Simulation summary

HgO (space group P42/ncm) | rev-vdW-DF2 | density ρ: 9.65 g cm⁻³ [lab value: HgO (Pnma): density 11.14 g/cm³ (298 K)]